When HgLi$_{2}$MgN$_{2}$ (space group R3m) is calculated with DFT-HSE06 (remark: doubtful: it includes the strain energy of another functional's geometry), the heat of formation is -0.1 eV/atom.
We ran DFT (LDA) on In5Ga3Se8 (space group P3m1) (remark: doubtful: it includes the strain energy of another functional's geometry) and found that its heat of formation is -0.5 eV/atom.